Within ωB97M-V//ωB97X-D3(BJ), gaseous GeHFCl (name: chlorofluorogermyl radical) is found to have an RMS radius of the orbital vacated by vertical ionization of 1.7 angstrom.
an As dangling bond (backed by two Ga) near the interface of Al2O3 on As-terminated GaAs(001) (0.7 Å into the GaAs from interface 1, the upper As-terminated (001) face of GaAs against Al2O3, total charge +1, reaction: As-H + H in a bond of the channel → bare As + H2) was studied in HISS (remark: one path at one site in one model; the bonds that change differ from those named; an end point may not be fully relaxed; more than one step, with one saddle converged; not checked against measurements), where its reverse activation energy equals 1.61 eV.